First-principles data

Q: What does DFT-PBEsol give for wurtzite-structure AlN containing 8.33 at.% magnesium and 8.33 at.% titanium relative to total cations ((0001) film at +1% biaxial strain, one quasi-random Al40Mg4Ti4N48 cell, uniform polarization reversal through the layered hexagonal structure) (remark: the same calculation in r2SCAN+rVV10 missed its lab check; real films switch at far lower fields)?
A: The intrinsic coercive field from the maximum slope of the switching path, forward is 22.4 MV/cm and the intrinsic coercive field for backward switching, from the steepest slope of the energy path is 21.4 MV/cm.